Simulation summary

[SOGGA11] Ag4Zn2Al (Cmmm, #65), substitutional tin impurity at the aluminum site, 1-in-4 replacement: density of states N(E) averaged over approximately E_F ± 0.4 eV = 0.278 states/eV per atom
[DFT (r2SCAN)] CdHgZn2Se4 (Pmm2, #25), neutral cadmium vacancy, 32-atom simulation cell: mean radial displacement of the defect's first coordination shell (positive outward) = -0.192 Å, maximum atomic displacement in the host lattice = 0.228 Å
[hybrid DFT (HSE06)] Hf3Cu (P4/mmm, #123): calculated energy band gap = 0.00 eV
[hybrid DFT (HSE06)] KSnH(010) surface (P21/m, #11), slab thickness = 6.9 Å: calculated E_g^dir = 2.146 eV
[hybrid DFT (HSE06)] Mg2GeSi2O8(001) surface (C2/m, #12), slab thickness = 22.9 Å: calculated E_g^dir = 4.269 eV
[DFT (r2SCAN)] ZrTiMn4, (10-10) film, about 12 Å thick, with Co for the outermost Mn (remark: doubtful): magnetization M = 0.88 μB/atom
[PET-OMat-S (machine-learned potential)] TiTa2Si2 (P4/mbm): C44 = 138.3 GPa, Poisson's ratio (Voigt–Reuss–Hill average) = 0.242, polycrystalline longitudinal elastic wave velocity v_l = 5.876 km s⁻¹, speed of sound (shear waves, polycrystal) = 3.430 km s⁻¹, θ_D from elastic constants = 453.4 K
[r2SCAN+rVV10] Hf4SnSe9Te (Cm, #8), neutral hafnium vacancy (site 3 of 4), 30-atom cell, μ_i = μ_i(pure element) (remark: doubtful: it includes the strain energy of another functional's geometry): formation energy E_f = 6.63 eV
[DFT (r2SCAN)] AgLiCdSiSe2S2 (P1, #1): mean interatomic distance between selenium and its 4 nearest neighbouring atoms = 2.535 Å
[r2SCAN+D3(BJ)] VAl2Cl8 (C2/c, #15), neutral aluminum vacancy, 44-atom simulation cell: mean radial displacement of the defect's first coordination shell (positive outward) = 0.111 Å, maximum atomic displacement in the host lattice = 1.515 Å
[rVV10] Ag2MoBr6 (R-3), sheet, 2 layers: vacuum work function = 6.16 eV
[PET-MAD-S 1.6 (machine-learned potential)] Hg6SeTe5 (Pm), neutral Te vacancy (site 1 of 5), 24-atom cell, from the pure elements: formation energy E_f = 1.41 eV
[DFT-PBEsol] Cu2SnS2Se (Cmc21), (110) surface, 5.8 Å film: calculated E_g^dir = 0.619 eV
[MS-B86bl] Mg2LaAg (F-43m, #216), neutral magnesium vacancy (next to 4 Ag and 4 Mg), 64-atom cell, μ_i = μ_i(pure element) (remark: doubtful: it includes the strain energy of another functional's geometry): formation energy E_f = 1.45 eV
[HISS] Ti2Rh6B (Fm-3m, #225): density of states N(E) averaged over approximately E_F ± 0.2 eV = 0.400 states/eV per atom
[HSE12] Ca2PF (Pmmn): calculated energy band gap = 2.20 eV